Calculated properties

Task: estimate the r2SCAN with HSE06 band edges result for S at the F position (S_F) in monoclinic Ba2WO3F4 [#9] (4a position (0.46, 0.17, 0.19), optimal growth conditions for forming this defect).
Answer: formation energy with the Fermi level at midgap 1.80 eV

Q: What does r2SCAN with HSE06 band edges give for an Al-on-Sc antisite (Al_Sc) in orthorhombic ScAlN2 [#26] (at the chemical potential limit most favorable to the defect) (remark: Its formation energy is below zero at every Fermi level, so either the crystal takes up this defect in bulk, or a competing phase that would limit it isn't listed)?
A: The formation energy with the Fermi level at midgap is -0.35 eV.

Q: What does r2SCAN with HSE06 band edges give for a Ba-on-Zr antisite (Ba_Zr) in NZP-type BaZr4(PO4)6 (6c site (0, 0, 0.15), most favorable growth conditions for this defect) (remark: further charges may be stable)?
A: The formation energy with the Fermi level at midgap is 1.89 eV.

Q: What does r2SCAN with HSE06 band edges give for Cl on O's site in BaSiO3 [R-3m] (site 18h at 0.14 0.86 0.56, in the growth that favours it most) (remark: further charges may be stable)?
A: The formation energy with the Fermi level at midgap is 2.43 eV.

Task: estimate the r2SCAN+rVV10 with HSE06 band edges result for Mn at the In position (Mn_In) in monoclinic Ag2In2Te3S [#5] (at the chemical potential limit most favorable to the defect).
Answer: formation energy with the Fermi level at midgap 0.84 eV

Task: estimate the r2SCAN with HSE06 band edges result for Si on V's site in Sr2VN3 [C2/c] (in the growth that favours it most).
Answer: formation energy with the Fermi level at midgap 0.28 eV

Task: estimate the r2SCAN with HSE06 band edges result for a N-site vacancy (V_N) in monoclinic Ca2NbN3 [#15] (8f site at (0.14, 0.44, 0.06), most favorable growth conditions for the defect) (remark: further charges may be stable).
Answer: formation energy with the Fermi level at midgap -0.30 eV

Task: estimate the r2SCAN with HSE06 band edges result for a Sr-on-La antisite (Sr_La) in Ruddlesden-Popper SrLa2Al2O7 (at the chemical potential limit most favorable to the defect).
Answer: formation energy with the Fermi level at midgap -0.50 eV